First-principles data

## dissociative electron capture by gaseous MoSCl2 to give MoCl2 + S⁻
r2SCAN-D4//ωB97X-D3(BJ) results
remark: not checked against measurements
0 K thermochemical threshold energy: 2.65 eV

## gas-phase dissociative ionization e⁻ + SnH(NMe2)2 → Sn(NMe2)2⁺ + H + 2 e⁻
PBE0-D3(BJ)//ωB97X-D3(BJ) results
remark: not checked against measurements
0 K thermochemical threshold energy: 8.15 eV

## dissociative electron capture by gaseous POBr to give PBr + O⁻
r2SCAN-D4//ωB97X-D3(BJ) results
remark: not checked against measurements
0 K thermochemical threshold energy: 4.88 eV

## gas-phase dissociative electron attachment e⁻ + RuMeCl → RuMe + Cl⁻
PBE0-D3(BJ)//ωB97X-D3(BJ) results
remark: not checked against measurements; a ground state's spin is unsure
0 K thermochemical threshold energy: 0.18 eV

## IrO2⁺ formation from gas-phase IrO3 (e⁻ + IrO3 → IrO2⁺ + O + 2e⁻)
r2SCAN-D4//ωB97X-D3(BJ) results
remark: not checked against measurements; the double hybrid and the other functionals disagree
0 K thermochemical threshold energy: 15.45 eV

## the gas-phase dissociative ionization e⁻ + AlF3(py) → AlF2(py) + F⁺ + 2 e⁻, py: pyridine
B2GP-PLYP-D3(BJ)//ωB97X-D3(BJ) results
remark: not checked against measurements
0 K thermochemical threshold energy: 24.50 eV

## gas-phase dissociative ionization e⁻ + HNEt2 → CH3CH2NHCH2CH2⁺ (rearranged) + H + 2 e⁻, parent molecule: diethylamine
B2GP-PLYP-D3(BJ)//ωB97X-D3(BJ) results
remark: this method's mean absolute error is over its lab check's limit
0 K thermochemical threshold energy: 8.94 eV

## dissociative electron capture by gaseous AsO2F to give AsOF + O⁻
ωB97M-V//ωB97X-D3(BJ) results
remark: not checked against measurements
0 K thermochemical threshold energy: 1.01 eV

## the gas-phase dissociative ionization e⁻ + LaCl2(NMe2) → LaCl2 + NMe2⁺ + 2 e⁻
CCSD(T)//ωB97X-D3(BJ) results
remark: not checked against measurements; a ground state's spin is unsure; the ion is taken intact, though it has a lower isomer
0 K thermochemical threshold energy: 12.75 eV

## the gas-phase dissociative ionization e⁻ + TiF2(NMe2) → TiF(NMe2) + F⁺ + 2 e⁻
CCSD(T)//ωB97X-D3(BJ) results
remark: not checked against measurements
0 K thermochemical threshold energy: 24.03 eV

## the gas-phase dissociative electron attachment e⁻ + Zn(CH2SiMe3)Cl → ZnCl + CH2SiMe3⁻
B2GP-PLYP-D3(BJ)//ωB97X-D3(BJ) results
remark: not checked against measurements
0 K thermochemical threshold energy: 2.43 eV

## the gas-phase ion-pair formation e⁻ + SiMe(vinyl) → Si(vinyl)⁺ + CH3⁻ + e⁻
CCSD(T)//ωB97X-D3(BJ) results
remark: not checked against measurements
0 K thermochemical threshold energy: 9.90 eV